DFT results

marcasite-type iron diselenide, (100)-plane biaxial strain: +1.2% / PBEsol / largest Fe–ligand distance in the first coordination shell 2.356 Å / (100) out-of-plane strain -0.750 %